| Compound | Space group | Case | Functional | Remark | Result |
|---|---|---|---|---|---|
| gas-phase reaction MnCp(CO)2(N2) → MnCp(CO)(N2) + CO | - | - | PBE0-D3(BJ) | this method missed its lab check | bond dissociation enthalpy at 298 K 172.4 kJ/mol; reaction entropy at 298 K and 1 bar 177 J/(mol K) |
| hydrogen interstitial (H_i) in amorphous InGaZnO4 | - | sample #4 (168 atoms), Fermi level at the CBM, relative to ½H2 | HSE06 (relaxed in HSE06) | a learned potential made the glass; not checked against measurements | formation energy at the most stable site (charge +1) -1.08 eV; formation energy at the most stable site (charge -1, counting only the hydride at -1) 0.64 eV |
| RhSi (rhodium monosilicide) | P213 | freestanding 0.54 nm thick membrane with (111) surface orientation, made, thickness: 8 atomic layers, surfaces: nonequivalent, top termination: Rh, cut 0.81 Å above the next Si layer, temperature: 300 K, current direction: [1-21] | RPBE on rescaled r²SCAN geometries | not checked against measurements | ballistic conductance per width 2.63 G₀/nm; ballistic conductance per cross-sectional area 0.372 ×10¹⁵ S/m²; ratio to the bulk's ballistic conductance per area 3.56; ratio to the bulk's conductivity (at the same constant relaxation time) 2.28 |
| β-trisilicon tetranitride | - | point defect C(i), μ_tot(q = -1) = 1 μB, μ_tot(q = -2) = 0 μB, q = -1 in a metastable atomic configuration | DD-r²SCAN | - | transition level above valence band (-1/-2) 3.67 eV; transition level below conduction band (-1/-2) 3.28 eV |
| gaseous GeMe2Br | - | name: bromodimethylgermanium | PBE0-D3(BJ)//ωB97X-D3(BJ) | not checked against measurements | vertical ionization energy 7.88 eV; adiabatic ionization energy 6.86 eV; vertical electron affinity 1.19 eV; adiabatic electron affinity 2.00 eV; anion vertical detachment energy 2.58 eV |
| H-transfer step from adsorbed RuHF4 to the Ru(0001) surface, RuHF4* → RuF4* + H* | - | - | rev-vdW-DF2 | this method puts whole depositions too far uphill | reaction energy (each species adsorbed separately) -0.36 eV |
| gas-phase reaction Hf(CH3O)3Cp + HOSiH2OSiH2OH → Hf(OSiH2OSiH2OH)(CH3O)2Cp + CH3OH | - | path: direct proton transfer from the second OH; second reactant: a molecular model of a pair of neighbouring silanols; surface modeled: silica | ωB97X-D3(BJ) | - | activation entropy at 298 K and 1 bar (from separated reactants, singlet path) -262.5 J/(mol K); zero-point contribution to the activation enthalpy (from separated reactants, singlet path) 5.6 kJ/mol |
| Si2H6 adsorbed on a free monolayer of MoS2, with one top S in 16 missing | - | coverage 0.72 per nm², reacted: split into SiH2 (on Mo) and SiH4 (unbound), 1 Si-H and 1 Si-Si bonds opened and 1 Si-H bond formed | HSE06-D3//r²SCAN+rVV10 | not checked against measurements; other products may be lower | reactive adsorption energy from the gas (negative if exothermic) -2.02 eV |